Calculated properties

r2SCAN predicts that the BaPdS2(110) surface (Cmcm, no. 63) (11.3 Å thick layer) has a surface energy of 0.40 J m⁻². LDA gives the Nb3In(110) surface (P4/mmm, no. 123) (4.8 Å thick layer) (remark: doubtful: it includes the strain energy of another functional's geometry) a surface energy of 2.07 J m⁻². r2SCAN predicts that the Hf2Ta3VC6(100) surface (C2/m, no. 12) (4.7 Å thick layer) has a surface energy of 3.75 J m⁻². HSE06 predicts that the Te(311) surface (Pm-3m, no. 221) (10.5 Å thick layer) (remark: doubtful: it includes the strain energy of another functional's geometry) has a surface energy of 0.12 J m⁻². BLYP gives the (101) surface of Sr3Mg2 (P4/mmm) (12.3 Å film) (remark: doubtful: it includes the strain energy of another functional's geometry) a surface energy of 0.33 J m⁻². PBEsol predicts that the MgRhZn(001) surface (I4/mmm, no. 139) (20.4 Å thick layer) has a surface energy of 0.84 J m⁻². HSEsol predicts that the SrY4Se5(110) surface (C2/m, no. 12) (7.7 Å thick layer) (remark: doubtful: it includes the strain energy of another functional's geometry) has a surface energy of 1.00 J m⁻². rev-vdW-DF2 predicts that the (010) surface of Al2Te3 (Cc) (19.0 Å film) (remark: doubtful: it includes the strain energy of another functional's geometry) has a surface energy of 0.43 J m⁻². MACE-MPA-0 (machine-learned potential) predicts that the LaRhNiGa2(100) surface (P4/nmm, no. 129) (8.5 Å thick layer) has a surface energy of 1.12 J m⁻². PBEsol predicts that the MgPbF6(11-20) surface (R-3, no. 148) (13.3 Å thick layer) has a surface energy of 0.63 J m⁻². HSE06 predicts that the MgSO4(100) surface (I-4, no. 82) (5.2 Å thick layer) has a surface energy of 0.34 J m⁻². HSE06 predicts that the La4AsTe3(10-10) surface (R-3m, no. 166) (5.1 Å thick layer) (remark: doubtful: it includes the strain energy of another functional's geometry) has a surface energy of 0.71 J m⁻². PBEsol predicts that the (110) surface of BeCdSe2 (I-42d) (4.0 Å film) has a surface energy of 0.38 J m⁻². r2SCAN predicts that the ScRhCuAl(110) surface (F-43m, no. 216) (8.7 Å thick layer) has a surface energy of 1.46 J m⁻². PBEsol predicts that the ZrGa2(010) surface (Cmmm, no. 65) (12.8 Å thick layer) has a surface energy of 1.38 J m⁻². HSE06 gives the Bi2SbTe(10-10) surface (R-3m, no. 166) (8.0 Å thick layer) (remark: doubtful: it includes the strain energy of another functional's geometry) a surface energy of 0.26 J m⁻².